Crystal & Symmetry & Functional & Result \\
\hline
AlSeBr7 & Pc & r2SCAN+rVV10 & effective hole mass 27° away from the [101] direction 2.5 m_e; effective hole mass 15° away from the [10−1] direction 13 m_e; m*$_h$,b 17 m_e \\
BaPdPtGa$_2$ & I-4m2 & r2SCAN & electric field gradient V$_{zz}$ at Ba -14.3 ×10²¹ V/m²; electric field gradient asymmetry η at the barium nucleus 0.00; magnitude of e²qQ/h at the Ba site 81.9 MHz; frequency of the uppermost Ba NQR line 40.9 MHz; electric field gradient V$_{zz}$ at Pd 5.22 ×10²¹ V/m²; electric field gradient asymmetry η at the palladium nucleus 0.00 \\
ScRhCuAu & Pmmm & r2SCAN & atomic volume 15.2 Å^3/atom \\
Na$_2$NpGeO$_6$ & P4$_2$/m & r2SCAN & electron effective mass m$_n$* (density of states) 3.3 m_e; effective density of states at the conduction band edge at 300 K 1.5e+20 cm⁻³; energy separation to the next conduction band of the same spin 0.05 eV; energy of the opposite-spin conduction band minimum above the CBM 0.07 eV; hole DOS mass m$_{dh}$ 32 m_e; VB effective density of states at 300 K 4.6e+21 cm⁻³ \\
HfTiRu & Imma & r2SCAN & minimum titanium–ruthenium bond distance d$_{min}$ 2.59 Å; minimum hafnium–ruthenium bond distance d$_{min}$ 2.89 Å \\
Au$_2$NiAl & P4/mmm & r2SCAN & plasma frequency ω$_p$ 5.70 eV; Fermi-surface rms average of v$_F$ 6.28 ×10⁵ m/s; ρ$_{0λ}$ product 11.5 ×10⁻¹⁶ Ω m²; smallest intraband plasma frequency 3.94 eV; highest plasma frequency ω$_p$ in any direction 6.41 eV; electrical resistivity times electron mean free path (ρ·λ) for transport along the best axis 9.77 ×10⁻¹⁶ Ω m² \\
KMgPuBr$_6$ & P-31c & r2SCAN+rVV10 & absolute value of the spin moment μ$_S$ at the Pu site (SOC included) 4.64 μB; net spin moment μ$_S$ from a spin-orbit calculation 4.86 μB per formula unit \\
Cs2LiEuCl6 & Fm-3m & r2SCAN+rVV10 & energy separation between the spin-up and spin-down valence band maxima 0.17 eV; CBM offset between the two spin channels 4.07 eV \\